DFT results

SiF(ads) on Mo(321), 1.11 nm² cell | rev-vdW-DF2 (remark: at best metastable in rev-vdW-DF2; a forced packing, past saturation) | adsorbate formation energy, averaged over all adsorbates at 12.6/nm², with respect to HF(g), SiH4(g) and H2(g) -2.21 eV
a-HfO2 with a surface OH coverage of 6.7 per nm², reaction RuCp2 → Ru(C5H5)* + C5H5* (RuCp2 = bis(cyclopentadienyl)ruthenium), 1.19 nm² cell | rev-vdW-DF2//r²SCAN+rVV10 (remark: not checked against measurements; one patch of a glass that a learned potential made) | ΔE_rxn (separated reactants → adsorbed products) 1.22 eV
InGaZnO4 (indium gallium zinc oxide) in P2/m, no. 10, N-for-O substitution complexed with a Sn-for-Ga substitution, Ga and Zn ordered in rows, charge +1, spin 1/2, on the O site with 2 Ga and 2 Zn at a mean 2.03 Å, about C1 symmetry, nucleus: Ga with 4 O at 1.86 to 2.23 Å and 1 N at 1.92 Å, 1.92 Å from the atom with the most spin | DD-PBE0 on HSE06 geometries | ⁶⁹Ga quadrupole coupling constant 17.9 MHz | ∫(ρ↑ − ρ↓) dV over the atom's Voronoi cell -0.007 electrons
zinc-blende cadmium monosulfide, Fe-for-Cd substitution, with the pure elements as reservoirs | rev-vdW-DF2 with HSE06 band edges (remark: not checked against measurements) | E_form (E_F at midgap) 0.93 eV | q minimizing the formation energy E_f(q) at E_F = E_g/2 above the VBM 1 e
reaction Nb(N(CH3)2)5(g) + Si2Cl6(g) + 1/2 H2(g) → NbSi2(s) + 5 HCN(g) + 5 CH4(g) + 6 HCl(g) | r²SCAN+rVV10//rev-vdW-DF2 (remark: this method missed its lab check, putting depositions too far uphill) | reaction energy without zero-point or thermal corrections 10.69 eV | thermodynamic driving force as ΔG of reaction at 200 °C, each gas at 1 bar -0.05 eV | thermodynamic driving force as ΔG of reaction at 300 °C, each gas at 1 bar -2.01 eV | thermodynamic driving force as ΔG of reaction at 400 °C, each gas at 1 bar -3.97 eV
Ru_Al substitutional defect at the (112) symmetric [1-10]-tilt grain boundary in θ-CuAl2, substituting for Al 1.1 Å from the boundary plane, one solute atom per 0.83 nm² | DFT-r2SCAN (remark: not checked against measurements; a lower, rearranged form isn't counted) | segregation energy E_seg (zero: solute substituting in bulk CuAl2, negative: bound) -0.87 eV
RuAl in Pm-3m, cleavage on the (100) plane, cut between atomic planes 1.49 Å apart, with Ru outermost on one side and Al on the other | DFT-r2SCAN (remark: r2SCAN probably overstates the clean faces' magnetism) | unrelaxed E_sep (opening δ = 1.05 Å) 3.075 J/m^2 | unrelaxed E_sep (opening δ = 1.4 Å) 4.018 J/m^2 | unrelaxed E_sep (opening δ = 1.9 Å) 4.907 J/m^2 | unrelaxed E_sep (opening δ = 2.6 Å) 5.567 J/m^2 | unrelaxed E_sep (opening δ = 3.6 Å) 5.932 J/m^2 | energy per unit area to pull the two halves far apart without relaxation 6.105 J/m^2
gas-phase dissociative electron attachment e⁻ + Htriaz → triaz + H⁻, parent molecule: 1,3-diisopropyltriazene, triaz: the neutral radical of the 1,3-diisopropyltriazenido ligand | r²SCAN-D4//ωB97X-D3(BJ) (remark: not checked against measurements) | thermodynamic threshold (T = 0 K) 2.88 eV
the transition state of the gas-phase reaction CoCp(CO) + Si(NH2)(OSiH3)3 → CoH(NHSi(OSiH3)3)Cp(CO), triplet path; second reactant: a molecular model of an amino group on oxide; surface modeled: silicon oxynitride | ωB97X-D3(BJ) | length of the breaking H–N bond 1.69 Å | bond order (Mayer) of the H–N bond undergoing cleavage 0.19 | incipient Co–H bond distance 1.47 Å | Mayer bond order of the incipient Co···H bond 0.67 | incipient Co–N bond distance 1.90 Å | Mayer bond order of the incipient Co···N bond 0.78
bare Cu(111) slab, reaction [C4H9S]* + SiH3(NiPr2) → NiPr2* + [C4H9S]SiH3 (SiH3(NiPr2) = (diisopropylamino)silane) at a full inhibitor layer of butanethiol (bound by BuSH → C4H9S* + ½ H2; 6.1 per nm²), less one molecule per cell,, 1.48 nm² cell, gas at 10 Pa | transition-state theory on rev-vdW-DF2//r²SCAN+rVV10 (remark: not checked against measurements; a surface atom is drawn up, over an unknown barrier; from a constrained structure, not a true saddle; the final products' energy is unknown; with estimated vibrations) | log10 of the site-normalised net rate (s⁻¹) at 150 °C, parallel reactions not considered -37.3 | log10 of the site-normalised net rate (s⁻¹) at 250 °C, parallel reactions not considered -30.5 | log10 of the site-normalised net rate (s⁻¹) at 350 °C, parallel reactions not considered -25.7
bare Ru(0001), reaction RuO4 → RuO3* + O* at a full inhibitor layer of 1,3-dimethylimidazol-2-ylidene (bound by IMe → C5H7N2* + ½ H2; 3.8 per nm²), 1.57 nm² cell, gas at 10 Pa | transition-state theory on r²SCAN+rVV10 (remark: not checked against measurements; from a constrained structure, not a true saddle; the adsorbed precursor is ionized, so this holds only at about one per cell; the inhibitors move aside, over an unknown barrier; the top may be a constrained point on the way into the layer; with estimated vibrations) | log10 of the site-normalised net rate (s⁻¹) at 150 °C, parallel reactions not considered 4.3 | log10 of the site-normalised net rate (s⁻¹) at 250 °C, parallel reactions not considered 4.3 | log10 of the site-normalised net rate (s⁻¹) at 350 °C, parallel reactions not considered 4.2
Ti5Si3(0001) slab with one I atom substituted at the Ti site 1.1 Å below its Si/Ti-terminated surface | BEEF-vdW on rescaled rev-vdW-DF2 geometries (remark: the same calculation in rev-vdW-DF2 missed its lab check on pure metals; metastable, as a structure with a displaced host atom lies over 1 eV lower) | I-for-Ti substitutional energy with μ(I) = E(HI, gas) − ½E(H2, gas) and μ(Ti) = E(solid Ti) per atom 4.62 eV | solute segregation energy (zero at the corresponding site 3.8 Å deep, negative where this site is more stable) -1.08 eV
monoclinic ZrO2 in P21/c, vacancy of Zr, net spin 0 μB at charge -2 and 1 μB at charge -3, in a metastable form at charge -3 | DD-r²SCAN (remark: one charge is never the lowest (negative U)) | trap level E_t − E_v (-2/-3) 2.53 eV | trap depth E_c − E_t (-2/-3) 3.48 eV
aqueous [Ga(H3SiO4)2(H2O)4]⁺, octahedral, singlet, ligand bound by 2 O, protonated at O ×6; ligand, in any protonation state: silicate | ωB97M-V/SMD//B3LYP-D4 with no outer waters | WBI between Ga and the ligand's donor O 0.56 | minimum Ga–water Wiberg bond order 0.34 | largest Wiberg index between gallium and any aqua ligand 0.35
Al(acac)(CH3) adsorbate on the (211) facet of rhodium, acac: acetylacetonate | rev-vdW-DF2 (remark: this method missed its lab check) | E_form using solid Al and CH4, H2O and H2 gases as references 1.14 eV
the gas-phase reaction W(CO)5(py) → W(CO)4(py) + CO, py: pyridine | a collision-limit estimate on PBE0-D3(BJ) (remark: not checked against measurements) | log₁₀ of the upper-bound high-pressure-limit rate coefficient in s⁻¹ at 200 °C -1.8 | log₁₀ of the upper-bound high-pressure-limit rate coefficient in s⁻¹ at 300 °C 1.7 | log₁₀ of the upper-bound high-pressure-limit rate coefficient in s⁻¹ at 400 °C 4.2
β-trisilicon tetranitride in P63/m, no. 176, Se-for-N substitution, in its lowest form at each charge | DFT-HSE06 (remark: a doubtful state; not checked against measurements) | ΔV_rel (q = -1, E_F = E_V) 12.9 Å3 | ΔV_rel (q = -1, E_F = E_C) 10.6 Å3 | slope of defect formation energy vs. (001) biaxial tensile strain, charge state -1, Fermi level at VBM -465 meV/% | lowest slope of formation energy vs. tensile strain among defect orientations, uniaxial stress along [100], charge -1, Fermi level at the valence band maximum -200 meV/% | maximum strain derivative of the defect formation energy over orientations, uniaxial tension along [100], charge state -1, Fermi level at the VBM -79 meV/%
gas-phase reaction MoI4 → MoI3 + I | a collision-limit estimate on ωB97M(2)//PBE0-D3(BJ) with Lindemann falloff (remark: not checked against measurements) | log k upper limit (base 10, k in s⁻¹) at 300 °C and 100 Pa N2 -5.9
gaseous GeMe3(OAc), name: (acetato)trimethylgermane | binary-encounter-Bethe (BEB) theory on Hartree-Fock orbitals with an ωB97M-V threshold (remark: not checked against measurements) | maximum total electron-impact ionization cross section 19.0 Å² | electron energy E_max at peak ionization cross section 78 eV
surface-bound Si(CH3)(OC(CF3)(CHC(CF3)(O))) on Ir(111) | rev-vdW-DF2 (remark: this method missed its lab check) | formation energy with respect to gaseous CH4, SiH4, H2O, HF and H2 6.12 eV
AlMe2Cl adsorbed on bare bixbyite Y2O3(111), coverage 0.52 per nm², intact | HSE06-D3//r²SCAN+rVV10 (remark: not checked against measurements; partly dissociated, with a bond stretched by over 18%) | adsorption energy with respect to 1/2 (AlMe2Cl)2(g) -3.07 eV
bare monoclinic WO3(001), ordered monolayer of the phosphonic acid C12H11O3P (R-PO(OH)2 → RPO3H* + H*, R = biphenyl-4-yl, H* on a surface anion) | optB88-vdW on rev-vdW-DF2 geometries (remark: not checked against measurements; a small difference, which magnifies errors; at one density or more, protons moved, so the layer isn't quite the equation's product) | differential reaction energy per molecule from 1.84 to 3.69 molecules/nm² (negative = favorable) -3.2 eV
polar orthorhombic (Pca21) ZrO2 with S on 6.25% of the anion sites, stress-free, Zr32O60S4 cell, single domain, axis 1 the long one and 3 along the polarization as counted from fluorite | r²SCAN+rVV10 (remark: not checked against measurements) | e33 -1.74 C m⁻² | e31 -1.35 C m⁻² | e32 -2.29 C m⁻² | e15 -0.31 C m⁻² | e24 0.51 C m⁻²
a Si dangling bond (backed by three N) with added Br near the interface of SiO2 on Si3N4, 2.0 Å into the amorphous Si3N4 from interface 1 | HISS (remark: one site in one model; the site was built around H, so may be tight; a lower structure may be missing; not checked against measurements) | passivation reaction energy at the midgap Fermi level of amorphous Si3N4, chemical potential set by Br2 molecules (negative if exothermic) -2.61 eV | reaction energy of passivation by HBr with release of 1/2 H2, Fermi level at midgap of amorphous Si3N4 (negative = exothermic) -2.04 eV